First-principles data

InAu₄Mg₂La (R3̄m) / r²SCAN / unscreened plasma energy of free electrons 4.71 eV / least unscreened plasma energy over polarisations 3.84 eV / lowest plasmon 11.19 eV / plasmonic quality −ε1/ε2 at 633 nm 0.30 / sunlight absorbed by an opaque piece 32 % / daylight through a 10 nm film 20 %
FeYBN (P4/nmm) / r²SCAN / unscreened plasma energy of free electrons 3.24 eV / least unscreened plasma energy over polarisations 1.93 eV / lowest plasmon 15.38 eV / sunlight absorbed by an opaque piece 54 % / daylight through a 10 nm film 38 % / width of hyperbolic range 0.16 eV